r2SCAN run on aluminum nitride (AlN), point defect Zn_{i}, charge state +2 finished: d(Zn–Al) to the closest Al atom = 2.33 Å, k_stretch(Zn–Al) for the nearest Al = 8.3 eV/Å², Zn–Al distance (2nd to 3rd nearest Al atoms) = 2.41 Å, Zn–Al stretching force constant for the 2nd to 3rd nearest Al atoms = 6.8 eV/Å², distance from Zn to each of its 4th through 5th closest Al neighbors = 2.47 Å, bond-stretching force constant k between Zn and its 4th through 5th closest Al atoms = 6.1 eV/Å²